Computed values

r2SCAN on HSE06 geometries predicts that a Si–W defect pair (Si_{Hf}–W_{Hf}) in monoclinic hafnia (P2₁/c) (charge -1, spin 1/2, about C1 symmetry, nucleus: O with 1 W at 2.06 Å and 2 Hf at 2.09 to 2.14 Å, 2.06 Å from the atom with the most spin) (remark: may be spin-contaminated) has a quadrupole coupling eQVzz/h of ¹⁷O of -2.10 MHz and a net spin on the atom (in its Voronoi cell) of 0.021 electrons. r2SCAN on HSE06 geometries predicts that a Hf–La defect pair (Hf_{Al}–La_{Al}) in corundum (aluminum oxide) (charge +2, spin 1/2, about C1 symmetry, nucleus: O with 4 Al at 1.85 to 1.97 Å, 2.58 Å from the atom with the most spin) has a quadrupole coupling eQVzz/h of ¹⁷O of 1.93 MHz and a net spin on the atom (in its Voronoi cell) of 0.034 electrons.